Computed values

Si-N bond breaking by acid hydrolysis (H3O⁺ in water, Si3N4 cluster model Si(NH2)2(OH)-NHSiH3), 2 additional explicit H₂O, etchant at 1 mol L⁻¹, alternative pathway (associative) rather than the lowest found; PBE0-D3(BJ)/SMD//B3LYP-D4 (remark: this method missed its lab check; the vibrations don't confirm a saddle; ωB97M-V's Si-N barriers are far below those from measured etch rates); ΔG‡ at 25 °C (maximum rise in G from the reactants or any prior minimum): 69.7 kJ mol⁻¹
hydroxylated α-Al2O3(0001), with 15.3 bridging OH per nm², etch step *Al + *OH + HF(g) + H2O(g) → *Al-F + H2O(g) + H2O(g) (HF turning OH into H2O, with H2O as the proton's relay), 1.37 nm² cell; r2SCAN+rVV10; q_Bader(F, reacting atom) at the TS: -0.86 e
Pd-doped Rh Σ5 (210)[001] symmetric tilt grain boundary (fcc), one solute per 0.81 nm² of boundary area; RPBE (remark: the same calculation in r2SCAN missed its lab check); energy change on moving the solute from a substitutional site in bulk Rh to the most stable segregation site: -0.40 eV
a single Bi adatom on Ru(0001); r2SCAN+rVV10 (remark: this method missed its lab check on metal adatoms); ΔE_ads from the free atom (negative = exothermic): -4.301 eV